Computed values

We ran r2SCAN+U on K2LiMnO4 (space group C2/m) and found that its hole effective mass along b is 3.6 m_e, its effective mass of holes in a direction inclined at 20° to [101] is 5.0 m_e and its hole effective mass at 21 degrees from the crystallographic c direction is 12 m_e.